Calculated properties

- W2SSe3 (space group P2/m), (001) biaxial strain, ε = +1%: optB88-vdW energy relative to the unstrained structure 2.902 meV atom⁻¹, average in-plane stress (σ_xx + σ_yy)/2 (tensile > 0) 2.205 GPa
- zirconium silicon telluride (ZrSiTe) (space group P4/nmm), (100) biaxial strain, ε = +0.5%: PET-OMat-S+D3(BJ) (machine-learned potential) energy relative to the unstrained structure 0.598 meV atom⁻¹, average in-plane stress (σ_xx + σ_yy)/2 (tensile > 0) 0.928 GPa
- ZnCoOS (space group P3m1), (0001) biaxial strain, ε = -2.4%: MACE-MPA-0 (machine-learned potential) energy relative to the unstrained structure 6.435 meV atom⁻¹, average in-plane stress (σ_xx + σ_yy)/2 (tensile > 0) -2.688 GPa
- ZnSnO3 (space group C2/m), +3% uniaxial strain along [001]: PET-OMat-S (machine-learned potential) energy relative to the unstrained structure 4.332 meV atom⁻¹, σ (uniaxial, tension positive) 3.724 GPa
- SnGeSe2 (space group R-3m), (11-20) biaxial strain, ε = +1.5%: PET-OMat-S (machine-learned potential) energy relative to the unstrained structure 3.250 meV atom⁻¹, average in-plane stress (σ_xx + σ_yy)/2 (tensile > 0) 1.372 GPa
- AlInO3 (space group P63/mmc), (0001) biaxial strain, ε = +0.5%: PBEsol energy relative to the unstrained structure 0.465 meV atom⁻¹, average in-plane stress (σ_xx + σ_yy)/2 (tensile > 0) 1.600 GPa
- marcasite-type OsP2 (space group Pnnm), -0.8% uniaxial strain along [010]: PBE energy relative to the unstrained structure 1.530 meV atom⁻¹, σ (uniaxial, tension positive) -4.068 GPa
- Sn2Ge2STe3 (space group Cm), (010) biaxial strain, ε = -2%: PET-MAD-S 1.6 (machine-learned potential) energy relative to the unstrained structure 4.580 meV atom⁻¹, average in-plane stress (σ_xx + σ_yy)/2 (tensile > 0) -1.340 GPa
- Sn2TiS3Se3, atomically thin sheet, +1% uniaxial strain along the shortest lattice vector: PBEsol energy relative to the unstrained structure 0.588 meV atom⁻¹, uniaxial stress (tension positive) 0.533 N/m
- HfSSe (space group P2/m), (100) biaxial strain, ε = +3%: LDA energy relative to the unstrained structure 17.45 meV atom⁻¹, average in-plane stress (σ_xx + σ_yy)/2 (tensile > 0) 4.355 GPa
- Mn2Pt3Ni3 (space group P4mm), +2% uniaxial strain along [100]: MACE-MPA-0 (machine-learned potential) energy relative to the unstrained structure 3.097 meV atom⁻¹, σ (uniaxial, tension positive) 3.716 GPa
- ε-iron monosilicide (space group P213), (001) biaxial strain, ε = -0.8%: PBEsol energy relative to the unstrained structure 2.128 meV atom⁻¹, average in-plane stress (σ_xx + σ_yy)/2 (tensile > 0) -3.904 GPa